Computed values

At the r²SCAN level, ZrNi4Al8 (I4/mmm, No. 139) shows a density of 5.04 g/cm³, an energy above competing phases of 24 meV/atom, a cohesive energy of 4.69 eV/atom and a states at Fermi level of 0.46 per eV per atom.

According to r²SCAN, TlAsTeO6 (P312, No. 149) has a density of 5.99 g/cm³, an energy above competing phases of -13 meV/atom and a cohesive energy of 3.84 eV/atom.